Relaxed structures from a DFT study of Cu at the coherent interface of Ir(111) with Ru(0001)

They can include metastable forms and reference structures, such as a clean host or a free molecule. Learned potentials proposed many of the starting structures, and made any amorphous part.

A periodic cell (CuIr71Ru48), relaxed in r2SCAN with the first 24 atoms held:
120
Lattice="8.1561 4.7089 0 -8.1561 4.7089 0 0 0 21.8295" pbc="T T T"
Ru -1.365 2.355 18.34
Ru 1.353 2.355 18.34
Ru 4.072 2.355 18.34
Ru -5.443 4.709 18.34
Ru -2.725 4.709 18.34
Ru -0.006 4.709 18.34
Ru 2.713 4.709 18.34
Ru 5.431 4.709 18.34
Ru 8.15 4.709 18.34
Ru -1.365 7.064 18.34
Ru 1.353 7.064 18.34
Ru 4.072 7.064 18.34
Ir -0.006 1.57 20.512
Ir 2.712 1.57 20.512
Ir -4.084 3.924 20.512
Ir -1.365 3.924 20.512
Ir 1.353 3.924 20.512
Ir 4.072 3.924 20.512
Ir 6.791 3.924 20.512
Ir -2.725 6.279 20.512
Ir -0.006 6.279 20.512
Ir 2.713 6.279 20.512
Ir 5.431 6.279 20.512
Ir 1.353 8.633 20.512
Ir 1.357 0.783 0.942
Ir -2.725 3.139 0.936
Ir -0.005 3.139 0.931
Ir 2.713 3.139 0.932
Ir 5.431 3.144 0.942
Ir -4.083 5.495 0.931
Ir -1.365 5.495 0.931
Ir 1.35 5.492 0.942
Ir 4.071 5.494 0.931
Ir 6.792 5.494 0.931
Ir -0.006 7.849 0.932
Ir 2.712 7.848 0.931
Ir -4.082 2.356 3.148
Ir -1.366 2.357 3.148
Ir 1.352 2.358 3.149
Ir 4.071 2.351 3.149
Ir -2.723 4.708 3.148
Ir 2.718 4.71 3.149
Ir 5.432 4.711 3.15
Ir 8.146 4.71 3.149
Ir -1.363 7.061 3.149
Ir 1.357 7.068 3.149
Ir -5.441 4.709 3.15
Ir -0.008 4.708 3.15
Ir -0.017 1.574 5.374
Ir 2.709 1.567 5.367
Ir -6.803 3.927 5.367
Ir -4.083 3.922 5.364
Ir -1.369 3.922 5.365
Ir 1.351 3.928 5.367
Ir 4.074 3.922 5.367
Ir 6.786 3.922 5.367
Ir -2.727 6.267 5.374
Ir -0.004 6.275 5.367
Ir 2.721 6.284 5.373
Ir 5.43 6.281 5.364
Ir -1.37 0.792 7.576
Ir 1.353 0.785 7.578
Ir -5.438 3.139 7.576
Cu -2.726 3.139 7.59
Ir -0.013 3.138 7.577
Ir 2.712 3.139 7.579
Ir 5.431 3.139 7.578
Ir -4.08 5.486 7.576
Ir -1.37 5.489 7.577
Ir 1.352 5.493 7.577
Ir 4.074 5.499 7.576
Ir -0.007 7.848 7.578
Ir -0.003 0.003 9.825
Ir -1.362 2.353 9.827
Ir 1.353 2.351 9.824
Ir 4.076 2.356 9.825
Ir -5.433 4.704 9.818
Ir -2.724 4.713 9.827
Ir -0.015 4.704 9.818
Ir 2.711 4.712 9.824
Ir 5.432 4.72 9.818
Ir -1.369 7.065 9.824
Ir 1.355 7.06 9.824
Ir 4.069 7.062 9.828
Ru -0.016 1.572 11.989
Ru 2.71 1.566 11.996
Ru -4.088 3.923 12
Ru -1.368 3.923 12
Ru 1.349 3.923 11.996
Ru 4.071 3.924 11.996
Ru 6.786 3.923 11.996
Ru -2.728 6.269 11.989
Ru -0.009 6.276 11.996
Ru 2.717 6.281 11.988
Ru 5.428 6.276 12
Ru 1.352 8.632 11.996
Ru -1.369 2.354 14.11
Ru 1.351 2.353 14.103
Ru 4.071 2.354 14.103
Ru -5.444 4.708 14.104
Ru -2.727 4.706 14.11
Ru -0.009 4.707 14.104
Ru 2.709 4.708 14.102
Ru 5.43 4.71 14.104
Ru 8.149 4.708 14.103
Ru -1.368 7.063 14.103
Ru 1.351 7.061 14.102
Ru 4.071 7.063 14.11
Ru -0.007 1.569 16.228
Ru 2.71 1.569 16.228
Ru -4.087 3.924 16.229
Ru -1.366 3.924 16.229
Ru 1.352 3.924 16.228
Ru 4.071 3.923 16.227
Ru 6.788 3.922 16.228
Ru -2.726 6.278 16.228
Ru -0.007 6.278 16.228
Ru 2.71 6.277 16.228
Ru 5.429 6.277 16.23
Ru 1.351 8.633 16.227

A periodic cell (CuIr71Ru48), relaxed in r2SCAN with the first 24 atoms held:
120
Lattice="8.1561 4.7089 0 -8.1561 4.7089 0 0 0 21.8295" pbc="T T T"
Ru -1.365 2.355 18.34
Ru 1.353 2.355 18.34
Ru 4.072 2.355 18.34
Ru -5.443 4.709 18.34
Ru -2.725 4.709 18.34
Ru -0.006 4.709 18.34
Ru 2.713 4.709 18.34
Ru 5.431 4.709 18.34
Ru 8.15 4.709 18.34
Ru -1.365 7.064 18.34
Ru 1.353 7.064 18.34
Ru 4.072 7.064 18.34
Ir -0.006 1.57 20.512
Ir 2.712 1.57 20.512
Ir -4.084 3.924 20.512
Ir -1.365 3.924 20.512
Ir 1.353 3.924 20.512
Ir 4.072 3.924 20.512
Ir 6.791 3.924 20.512
Ir -2.725 6.279 20.512
Ir -0.006 6.279 20.512
Ir 2.713 6.279 20.512
Ir 5.431 6.279 20.512
Ir 1.353 8.633 20.512
Ir 1.354 0.785 0.934
Ir -2.724 3.14 0.933
Ir -0.006 3.14 0.934
Ir 2.713 3.14 0.934
Ir 5.432 3.139 0.934
Ir -4.084 5.495 0.934
Ir -1.365 5.495 0.934
Ir 1.354 5.495 0.934
Ir 4.072 5.494 0.934
Ir 6.791 5.495 0.933
Ir -0.006 7.848 0.935
Ir 2.712 7.849 0.934
Ir 1.354 2.355 3.148
Ir 4.073 2.355 3.149
Ir -2.723 4.711 3.148
Ir -0.006 4.71 3.148
Ir 5.431 4.71 3.148
Ir 8.152 4.71 3.148
Ir 1.354 7.065 3.149
Ir 4.072 7.064 3.148
Ir -1.365 2.355 3.151
Ir -5.439 4.707 3.156
Ir 2.709 4.708 3.157
Ir -1.365 7.069 3.156
Ir -0.008 1.571 5.366
Ir 2.71 1.572 5.368
Ir -4.083 3.923 5.371
Ir -1.366 3.923 5.366
Ir 1.35 3.923 5.37
Ir 4.074 3.925 5.368
Ir 6.789 3.927 5.371
Ir -2.727 6.276 5.368
Ir -0.006 6.276 5.368
Ir 2.714 6.281 5.368
Ir 5.432 6.279 5.367
Ir 1.349 8.633 5.368
Ir 1.344 0.79 7.588
Ir -5.443 3.144 7.582
Ir -2.724 3.139 7.584
Ir -0.008 3.139 7.583
Ir 2.71 3.143 7.582
Ir 5.435 3.139 7.582
Ir -4.088 5.491 7.582
Ir -1.366 5.484 7.588
Ir 1.355 5.491 7.582
Ir 4.079 5.499 7.588
Ir 6.79 5.495 7.584
Ir -0.011 7.848 7.582
Cu -1.366 2.355 9.796
Ir 1.353 2.353 9.828
Ir 4.072 2.354 9.829
Ir -5.444 4.709 9.833
Ir -2.724 4.712 9.828
Ir -0.008 4.711 9.828
Ir 2.712 4.709 9.832
Ir 5.428 4.711 9.828
Ir 8.152 4.709 9.828
Ir -1.366 7.064 9.833
Ir 1.352 7.065 9.829
Ir 4.071 7.061 9.828
Ru -2.711 1.578 12.001
Ru -0.025 1.578 12.001
Ru 2.711 1.567 12
Ru -4.078 3.918 11.99
Ru -1.369 3.905 12.001
Ru 1.341 3.918 11.989
Ru 4.067 3.923 11.999
Ru 6.788 3.934 11.99
Ru -2.727 6.279 12
Ru -0.009 6.279 12
Ru 2.709 6.276 11.999
Ru 1.352 8.632 12
Ru -1.368 2.354 14.1
Ru 1.35 2.353 14.105
Ru 4.07 2.354 14.108
Ru -5.442 4.707 14.104
Ru -2.725 4.708 14.106
Ru -0.009 4.708 14.105
Ru 2.707 4.706 14.103
Ru 5.429 4.71 14.105
Ru 8.149 4.71 14.106
Ru -1.367 7.066 14.104
Ru 1.351 7.063 14.108
Ru 4.072 7.061 14.105
Ru -0.008 1.57 16.229
Ru 2.712 1.569 16.23
Ru -4.085 3.923 16.222
Ru -1.367 3.923 16.229
Ru 1.352 3.924 16.222
Ru 4.069 3.924 16.23
Ru 6.789 3.924 16.222
Ru -2.726 6.279 16.23
Ru -0.007 6.279 16.23
Ru 2.711 6.277 16.23
Ru 5.431 6.279 16.23
Ru 1.353 8.632 16.23

A slab (CuIr71Ru48), relaxed in r2SCAN with the first 24 atoms held:
120
Lattice="8.1561 4.7089 0 -8.1561 4.7089 0 0 0 32.53" pbc="T T F"
Ru -1.365 2.354 12.793
Ru 1.354 2.354 12.793
Ru 4.073 2.354 12.793
Ru -5.443 4.709 12.793
Ru -2.724 4.709 12.793
Ru -0.005 4.709 12.793
Ru 2.713 4.709 12.793
Ru 5.432 4.709 12.793
Ru 8.151 4.709 12.793
Ru -1.365 7.063 12.793
Ru 1.354 7.063 12.793
Ru 4.073 7.063 12.793
Ir -0.005 1.57 14.965
Ir 2.713 1.569 14.965
Ir -4.083 3.924 14.965
Ir -1.365 3.924 14.965
Ir 1.354 3.924 14.965
Ir 4.073 3.924 14.965
Ir 6.791 3.924 14.965
Ir -2.724 6.278 14.965
Ir -0.005 6.278 14.965
Ir 2.713 6.278 14.965
Ir 5.432 6.278 14.965
Ir 1.354 8.633 14.965
Ru -0.007 1.57 6.504
Ru 2.712 1.57 6.504
Ru -4.085 3.924 6.504
Ru -1.366 3.924 6.504
Ru 1.353 3.924 6.504
Ru 4.071 3.924 6.504
Ru 6.79 3.924 6.504
Ru -2.726 6.279 6.504
Ru -0.007 6.279 6.504
Ru 2.712 6.279 6.504
Ru 5.431 6.279 6.504
Ru 1.353 8.633 6.504
Ru -1.365 2.355 8.545
Ru 1.353 2.355 8.545
Ru 4.072 2.355 8.545
Ru -5.443 4.709 8.545
Ru -2.725 4.709 8.545
Ru -0.006 4.709 8.545
Ru 2.713 4.709 8.545
Ru 5.432 4.709 8.545
Ru 8.15 4.709 8.545
Ru -1.365 7.064 8.545
Ru 1.353 7.063 8.545
Ru 4.072 7.064 8.545
Ru -0.008 1.568 10.676
Ru 2.711 1.568 10.676
Ru -4.086 3.922 10.676
Ru -1.367 3.923 10.676
Ru 1.351 3.923 10.675
Ru 4.071 3.923 10.676
Ru 6.789 3.923 10.676
Ru -2.727 6.277 10.676
Ru -0.008 6.277 10.676
Ru 2.711 6.277 10.676
Ru 5.429 6.277 10.676
Ru 1.351 8.632 10.676
Ir -1.363 0.787 17.212
Ir 1.356 0.786 17.215
Ir -2.722 3.14 17.212
Ir -0.005 3.14 17.213
Ir 2.715 3.141 17.214
Ir 5.434 3.14 17.214
Ir -4.082 5.495 17.214
Ir -1.363 5.496 17.215
Ir 1.356 5.495 17.214
Ir 4.073 5.494 17.215
Ir -0.004 7.849 17.214
Ir 2.714 7.85 17.214
Ir -0.002 0.003 19.428
Ir -4.081 2.356 19.428
Ir -1.362 2.357 19.434
Ir 1.356 2.356 19.427
Ir 4.075 2.357 19.428
Ir -5.435 4.708 19.439
Ir -2.72 4.712 19.428
Ir -0.004 4.712 19.428
Ir 2.711 4.708 19.439
Ir 5.434 4.712 19.428
Ir -1.362 7.072 19.439
Ir 1.356 7.066 19.428
Ir -2.721 1.572 21.656
Ir -0.002 1.572 21.657
Ir 2.715 1.577 21.659
Ir -4.083 3.928 21.653
Ir -1.362 3.927 21.657
Ir 1.358 3.928 21.653
Ir 4.079 3.925 21.66
Ir 6.794 3.925 21.653
Ir -2.724 6.279 21.66
Ir 0.001 6.279 21.659
Ir 2.716 6.285 21.66
Ir 1.353 8.635 21.66
Ir -1.362 0.803 23.864
Ir 1.346 0.794 23.87
Ir -2.708 3.135 23.864
Ir -0.015 3.135 23.863
Ir 2.713 3.149 23.86
Ir -5.438 3.151 23.861
Ir -4.087 5.491 23.86
Ir -1.362 5.485 23.87
Ir 1.361 5.49 23.86
Ir 4.086 5.503 23.87
Ir -2.713 7.849 23.861
Ir -0.011 7.849 23.86
Ir 0.001 0.001 26.026
Ir 1.361 2.356 26.026
Ir 4.076 2.359 26.033
Ir -5.438 4.711 26.037
Ir -2.721 4.716 26.026
Ir -0.002 4.716 26.026
Ir 2.714 4.711 26.035
Ir 5.432 4.71 26.026
Ir -1.362 7.069 26.037
Ir 1.358 7.066 26.033
Ir 4.072 7.065 26.026
Cu -1.362 2.358 26.129

A slab (CuIr71Ru48), relaxed in r2SCAN with the first 24 atoms held:
120
Lattice="8.1561 4.7089 0 -8.1561 4.7089 0 0 0 32.53" pbc="T T F"
Ru -1.365 2.354 12.793
Ru 1.354 2.354 12.793
Ru 4.073 2.354 12.793
Ru -5.443 4.709 12.793
Ru -2.724 4.709 12.793
Ru -0.005 4.709 12.793
Ru 2.713 4.709 12.793
Ru 5.432 4.709 12.793
Ru 8.151 4.709 12.793
Ru -1.365 7.063 12.793
Ru 1.354 7.063 12.793
Ru 4.073 7.063 12.793
Ir -0.005 1.57 14.965
Ir 2.713 1.569 14.965
Ir -4.083 3.924 14.965
Ir -1.365 3.924 14.965
Ir 1.354 3.924 14.965
Ir 4.073 3.924 14.965
Ir 6.791 3.924 14.965
Ir -2.724 6.278 14.965
Ir -0.005 6.278 14.965
Ir 2.713 6.278 14.965
Ir 5.432 6.278 14.965
Ir 1.354 8.633 14.965
Ru -0.007 1.569 6.504
Ru 2.712 1.569 6.504
Ru -4.084 3.924 6.504
Ru -1.367 3.924 6.504
Ru 1.353 3.924 6.504
Ru 4.071 3.924 6.504
Ru 6.79 3.923 6.504
Ru -2.725 6.278 6.504
Ru -0.007 6.278 6.504
Ru 2.712 6.278 6.504
Ru 5.431 6.279 6.504
Ru 1.352 8.633 6.504
Ru -1.365 2.354 8.545
Ru 1.353 2.354 8.545
Ru 4.072 2.354 8.545
Ru -5.444 4.709 8.545
Ru -2.725 4.709 8.545
Ru -0.006 4.709 8.545
Ru 2.713 4.709 8.545
Ru 5.431 4.709 8.545
Ru 8.15 4.709 8.545
Ru -1.365 7.063 8.545
Ru 1.353 7.063 8.545
Ru 4.072 7.063 8.545
Ru -0.008 1.568 10.676
Ru 2.711 1.568 10.675
Ru -4.086 3.922 10.676
Ru -1.368 3.922 10.676
Ru 1.351 3.923 10.675
Ru 4.07 3.922 10.675
Ru 6.789 3.923 10.675
Ru -2.727 6.277 10.676
Ru -0.008 6.277 10.675
Ru 2.711 6.277 10.676
Ru 5.429 6.277 10.676
Ru 1.351 8.632 10.675
Ir -2.722 3.14 17.215
Ir -0.002 3.139 17.21
Ir 2.715 3.14 17.213
Ir 5.434 3.144 17.223
Ir -6.796 5.492 17.223
Ir -4.081 5.495 17.209
Ir -1.363 5.496 17.21
Ir 1.352 5.492 17.223
Ir 4.074 5.494 17.209
Ir 6.795 5.494 17.209
Ir -0.003 7.849 17.213
Ir 2.714 7.848 17.209
Ir -0.005 0.002 19.429
Ir -4.078 2.357 19.43
Ir -1.363 2.357 19.428
Ir 1.355 2.358 19.43
Ir 4.075 2.352 19.429
Ir -5.437 4.708 19.432
Ir -2.72 4.708 19.428
Ir -0.005 4.708 19.432
Ir 2.72 4.711 19.43
Ir 5.435 4.713 19.432
Ir -1.36 7.062 19.43
Ir 1.36 7.067 19.43
Ir -4.086 3.929 21.648
Ir -1.356 3.928 21.648
Ir 5.436 6.272 21.648
Ir -0.013 1.577 21.662
Ir 2.715 1.572 21.658
Ir -6.802 3.926 21.658
Ir 1.36 3.926 21.658
Ir 4.076 3.922 21.658
Ir 6.795 3.923 21.658
Ir -2.721 6.267 21.662
Ir 0 6.281 21.658
Ir 2.727 6.285 21.662
Cu -2.721 3.139 23.81
Ir -1.371 0.799 23.864
Ir 1.354 0.788 23.859
Ir -5.423 3.142 23.862
Ir -0.017 3.143 23.862
Ir 2.717 3.139 23.862
Ir -4.073 5.48 23.864
Ir -1.366 5.48 23.862
Ir 1.362 5.497 23.86
Ir 4.086 5.507 23.862
Ir -2.72 7.845 23.859
Ir -0.003 7.85 23.862
Ir -4.063 2.365 26.006
Ir -1.377 2.365 26.005
Ir 1.355 2.361 26.026
Ir -5.429 4.704 26.016
Ir -2.72 4.69 26.005
Ir -0.011 4.704 26.017
Ir 2.723 4.71 26.024
Ir 5.436 4.721 26.016
Ir 8.151 4.71 26.025
Ir -4.081 7.06 26.025
Ir -1.357 7.059 26.026
Ir 1.361 7.069 26.024

A slab (CuIr72Ru48), relaxed in r2SCAN with the first 24 atoms held:
121
Lattice="8.1561 4.7089 0 -8.1561 4.7089 0 0 0 32.53" pbc="T T F"
Ru -1.365 2.354 12.793
Ru 1.354 2.354 12.793
Ru 4.073 2.354 12.793
Ru -5.443 4.709 12.793
Ru -2.724 4.709 12.793
Ru -0.005 4.709 12.793
Ru 2.713 4.709 12.793
Ru 5.432 4.709 12.793
Ru 8.151 4.709 12.793
Ru -1.365 7.063 12.793
Ru 1.354 7.063 12.793
Ru 4.073 7.063 12.793
Ir -0.005 1.57 14.965
Ir 2.713 1.569 14.965
Ir -4.083 3.924 14.965
Ir -1.365 3.924 14.965
Ir 1.354 3.924 14.965
Ir 4.073 3.924 14.965
Ir 6.791 3.924 14.965
Ir -2.724 6.278 14.965
Ir -0.005 6.278 14.965
Ir 2.713 6.278 14.965
Ir 5.432 6.278 14.965
Ir 1.354 8.633 14.965
Ru -0.006 1.569 6.504
Ru 2.712 1.569 6.504
Ru -4.084 3.924 6.504
Ru -1.366 3.924 6.504
Ru 1.353 3.924 6.504
Ru 4.071 3.924 6.504
Ru 6.79 3.924 6.504
Ru -2.725 6.278 6.504
Ru -0.006 6.278 6.504
Ru 2.712 6.278 6.504
Ru 5.431 6.278 6.504
Ru 1.353 8.633 6.504
Ru -1.365 2.354 8.545
Ru 1.354 2.354 8.545
Ru 4.072 2.354 8.545
Ru -5.443 4.709 8.545
Ru -2.725 4.709 8.545
Ru -0.006 4.709 8.545
Ru 2.713 4.709 8.545
Ru 5.432 4.709 8.545
Ru 8.15 4.709 8.545
Ru -1.365 7.063 8.545
Ru 1.353 7.063 8.545
Ru 4.072 7.063 8.545
Ru -0.008 1.568 10.675
Ru 2.711 1.568 10.676
Ru -4.086 3.923 10.676
Ru -1.367 3.923 10.676
Ru 1.351 3.923 10.676
Ru 4.07 3.923 10.676
Ru 6.789 3.923 10.676
Ru -2.727 6.277 10.675
Ru -0.008 6.277 10.676
Ru 2.711 6.277 10.676
Ru 5.429 6.277 10.676
Ru 1.352 8.632 10.676
Ir 1.356 0.785 17.215
Ir -2.723 3.14 17.214
Ir -0.003 3.141 17.215
Ir 2.716 3.141 17.214
Ir 5.434 3.14 17.213
Ir -4.081 5.495 17.214
Ir -1.363 5.495 17.214
Ir 1.356 5.495 17.214
Ir 4.074 5.495 17.214
Ir 6.793 5.494 17.215
Ir -0.004 7.848 17.214
Ir 2.715 7.849 17.214
Ir -0.002 0.003 19.43
Ir -4.079 2.355 19.432
Ir -1.361 2.356 19.43
Ir 1.356 2.356 19.43
Ir 4.074 2.355 19.432
Ir -5.442 4.712 19.429
Ir -2.719 4.71 19.432
Ir -0.003 4.709 19.429
Ir 2.715 4.71 19.432
Ir 5.437 4.712 19.429
Ir -1.362 7.067 19.432
Ir 1.357 7.067 19.432
Ir -2.723 1.573 21.657
Ir -0.003 1.571 21.659
Ir 2.718 1.573 21.657
Ir -4.086 3.929 21.651
Ir -1.365 3.927 21.658
Ir 1.359 3.926 21.657
Ir 4.08 3.928 21.651
Ir 6.794 3.923 21.657
Ir -2.721 6.28 21.659
Ir -0.003 6.274 21.651
Ir 2.716 6.28 21.659
Ir 1.356 8.631 21.658
Ir -1.357 0.789 23.868
Ir 1.352 0.789 23.868
Ir -5.439 3.145 23.865
Ir -2.717 3.138 23.869
Ir -0.002 3.136 23.868
Ir 2.712 3.139 23.869
Ir 5.434 3.145 23.865
Ir -4.083 5.492 23.865
Ir -1.358 5.495 23.865
Ir 1.353 5.495 23.865
Ir 4.078 5.493 23.865
Ir -0.002 7.855 23.869
Ir -5.434 4.708 26.039
Ir -2.719 4.719 26.034
Ir -0.002 4.717 26.039
Ir 2.715 4.718 26.034
Ir 5.429 4.708 26.038
Ir -4.074 7.061 26.034
Ir -1.369 7.063 26.034
Ir 1.365 7.063 26.034
Ir 4.07 7.06 26.034
Ir -1.401 2.379 26.057
Ir 1.397 2.379 26.056
Ir -0.002 9.374 26.057
Cu -0.002 1.571 27.955

A slab (CuIr72Ru48), relaxed in r2SCAN with the first 24 atoms held:
121
Lattice="8.1561 4.7089 0 -8.1561 4.7089 0 0 0 32.53" pbc="T T F"
Ru -1.365 2.354 12.793
Ru 1.354 2.354 12.793
Ru 4.073 2.354 12.793
Ru -5.443 4.709 12.793
Ru -2.724 4.709 12.793
Ru -0.005 4.709 12.793
Ru 2.713 4.709 12.793
Ru 5.432 4.709 12.793
Ru 8.151 4.709 12.793
Ru -1.365 7.063 12.793
Ru 1.354 7.063 12.793
Ru 4.073 7.063 12.793
Ir -0.005 1.57 14.965
Ir 2.713 1.569 14.965
Ir -4.083 3.924 14.965
Ir -1.365 3.924 14.965
Ir 1.354 3.924 14.965
Ir 4.073 3.924 14.965
Ir 6.791 3.924 14.965
Ir -2.724 6.278 14.965
Ir -0.005 6.278 14.965
Ir 2.713 6.278 14.965
Ir 5.432 6.278 14.965
Ir 1.354 8.633 14.965
Cu 8.148 4.708 4.588
Ru -0.006 1.617 6.492
Ru 2.712 1.568 6.5
Ru -4.096 3.92 6.502
Ru -1.359 3.915 6.502
Ru 1.345 3.914 6.502
Ru 4.082 3.92 6.502
Ru 6.747 3.898 6.492
Ru -2.722 6.287 6.502
Ru -0.006 6.279 6.5
Ru 2.709 6.287 6.502
Ru 5.432 6.277 6.5
Ru 1.395 8.608 6.492
Ru -1.37 2.36 8.549
Ru 4.07 2.353 8.541
Ru -5.436 4.709 8.55
Ru -2.725 4.708 8.544
Ru -0.006 4.71 8.54
Ru 2.712 4.708 8.544
Ru 5.423 4.709 8.549
Ru 8.15 4.708 8.53
Ru -1.368 7.055 8.549
Ru 1.356 7.056 8.549
Ru 4.074 7.061 8.54
Ru 1.358 2.36 8.55
Ru -0.008 1.567 10.667
Ru 2.71 1.567 10.677
Ru -4.086 3.921 10.675
Ru -1.366 3.923 10.675
Ru 1.351 3.923 10.675
Ru 4.07 3.921 10.675
Ru 6.789 3.923 10.668
Ru -2.727 6.277 10.675
Ru -0.008 6.278 10.677
Ru 2.712 6.277 10.675
Ru 5.43 6.277 10.676
Ru 1.35 8.632 10.667
Ir -1.364 0.788 17.214
Ir 1.355 0.788 17.214
Ir -5.442 3.143 17.214
Ir -2.723 3.143 17.214
Ir -0.004 3.143 17.214
Ir 2.714 3.143 17.215
Ir 5.433 3.143 17.214
Ir -4.083 5.497 17.215
Ir -1.364 5.498 17.215
Ir 1.355 5.498 17.215
Ir 4.074 5.497 17.215
Ir -0.004 7.852 17.214
Ir -0.004 0.007 19.431
Ir -4.082 2.361 19.431
Ir -1.363 2.361 19.431
Ir 1.356 2.361 19.431
Ir 4.074 2.361 19.431
Ir -5.441 4.716 19.431
Ir -2.723 4.715 19.431
Ir -0.004 4.715 19.431
Ir 2.715 4.715 19.431
Ir 5.433 4.715 19.431
Ir -1.363 7.07 19.431
Ir 1.356 7.07 19.431
Ir -2.723 1.578 21.658
Ir -0.005 1.578 21.658
Ir 2.714 1.578 21.658
Ir -6.802 3.932 21.658
Ir -4.083 3.932 21.658
Ir -1.364 3.932 21.658
Ir 1.355 3.932 21.658
Ir 4.073 3.932 21.658
Ir 6.792 3.932 21.658
Ir -2.724 6.287 21.658
Ir -0.005 6.287 21.658
Ir 2.714 6.287 21.658
Ir -1.364 0.795 23.866
Ir 1.355 0.795 23.866
Ir -5.442 3.149 23.866
Ir -2.723 3.149 23.865
Ir -0.005 3.149 23.866
Ir 2.714 3.149 23.865
Ir 5.433 3.149 23.866
Ir -4.083 5.504 23.865
Ir -1.364 5.503 23.865
Ir 1.355 5.503 23.865
Ir 4.073 5.504 23.865
Ir -0.005 7.858 23.866
Ir -0.005 0.011 26.036
Ir -4.083 2.365 26.036
Ir -1.364 2.365 26.036
Ir 1.355 2.365 26.036
Ir 4.074 2.365 26.036
Ir -5.442 4.72 26.036
Ir -2.723 4.72 26.036
Ir -0.005 4.72 26.036
Ir 2.714 4.72 26.036
Ir 5.433 4.719 26.036
Ir -1.364 7.074 26.036
Ir 1.355 7.074 26.036

A slab (CuIr72Ru48), relaxed in r2SCAN with the first 24 atoms held:
121
Lattice="8.1561 4.7089 0 -8.1561 4.7089 0 0 0 32.53" pbc="T T F"
Ru -1.365 2.354 12.793
Ru 1.354 2.354 12.793
Ru 4.073 2.354 12.793
Ru -5.443 4.709 12.793
Ru -2.724 4.709 12.793
Ru -0.005 4.709 12.793
Ru 2.713 4.709 12.793
Ru 5.432 4.709 12.793
Ru 8.151 4.709 12.793
Ru -1.365 7.063 12.793
Ru 1.354 7.063 12.793
Ru 4.073 7.063 12.793
Ir -0.005 1.57 14.965
Ir 2.713 1.569 14.965
Ir -4.083 3.924 14.965
Ir -1.365 3.924 14.965
Ir 1.354 3.924 14.965
Ir 4.073 3.924 14.965
Ir 6.791 3.924 14.965
Ir -2.724 6.278 14.965
Ir -0.005 6.278 14.965
Ir 2.713 6.278 14.965
Ir 5.432 6.278 14.965
Ir 1.354 8.633 14.965
Cu 1.357 0.785 4.552
Ru -2.719 1.572 6.503
Ru -0.035 1.584 6.494
Ru 2.741 1.586 6.494
Ru -4.092 3.927 6.496
Ru -1.366 3.916 6.503
Ru 1.353 3.914 6.496
Ru 4.071 3.917 6.504
Ru 6.796 3.926 6.497
Ru -2.732 6.28 6.504
Ru -0.001 6.282 6.503
Ru 2.706 6.281 6.503
Ru 1.352 8.6 6.495
Ru 1.353 2.355 8.544
Ru -5.442 4.708 8.544
Ru -2.723 4.708 8.541
Ru -0.007 4.71 8.541
Ru 2.713 4.71 8.541
Ru 5.429 4.708 8.541
Ru 8.149 4.707 8.544
Ru -1.366 7.061 8.541
Ru 4.073 7.061 8.54
Ru -1.376 2.36 8.556
Ru 4.083 2.36 8.557
Ru 1.353 7.05 8.556
Ru -0.008 1.568 10.671
Ru 2.711 1.568 10.671
Ru -4.086 3.922 10.671
Ru -1.366 3.924 10.677
Ru 1.351 3.922 10.671
Ru 4.069 3.924 10.678
Ru 6.789 3.922 10.671
Ru -2.725 6.275 10.677
Ru -0.01 6.277 10.677
Ru 2.713 6.277 10.677
Ru 5.428 6.275 10.677
Ru 1.351 8.631 10.671
Ir -1.363 0.787 17.214
Ir 1.355 0.787 17.214
Ir -5.441 3.141 17.214
Ir -2.722 3.141 17.215
Ir -0.004 3.141 17.214
Ir 2.715 3.141 17.214
Ir 5.433 3.141 17.215
Ir -4.082 5.495 17.214
Ir -1.363 5.496 17.215
Ir 1.356 5.496 17.215
Ir 4.074 5.496 17.215
Ir -0.004 7.85 17.214
Ir -0.003 0.004 19.432
Ir -4.081 2.358 19.431
Ir -1.362 2.358 19.431
Ir 1.357 2.358 19.432
Ir 4.076 2.358 19.431
Ir -5.44 4.712 19.432
Ir -2.721 4.713 19.431
Ir -0.003 4.712 19.431
Ir 2.716 4.712 19.431
Ir 5.435 4.713 19.431
Ir -1.362 7.067 19.431
Ir 1.357 7.067 19.431
Ir -2.722 1.574 21.659
Ir -0.003 1.574 21.658
Ir 2.715 1.574 21.658
Ir -6.8 3.929 21.658
Ir -4.081 3.928 21.658
Ir -1.363 3.928 21.659
Ir 1.356 3.928 21.659
Ir 4.075 3.928 21.659
Ir 6.793 3.928 21.658
Ir -2.722 6.283 21.659
Ir -0.003 6.283 21.659
Ir 2.715 6.283 21.659
Ir -1.362 0.79 23.866
Ir 1.356 0.79 23.867
Ir -5.44 3.144 23.866
Ir -2.722 3.144 23.866
Ir -0.003 3.144 23.866
Ir 2.716 3.144 23.866
Ir 5.434 3.144 23.866
Ir -4.081 5.499 23.866
Ir -1.362 5.499 23.866
Ir 1.356 5.499 23.866
Ir 4.075 5.499 23.866
Ir -0.003 7.853 23.866
Ir -0.003 0.005 26.037
Ir -4.081 2.36 26.037
Ir -1.362 2.36 26.037
Ir 1.357 2.36 26.037
Ir 4.075 2.36 26.037
Ir -5.44 4.714 26.037
Ir -2.721 4.714 26.037
Ir -0.003 4.715 26.037
Ir 2.716 4.715 26.037
Ir 5.434 4.714 26.037
Ir -1.362 7.069 26.037
Ir 1.357 7.069 26.037
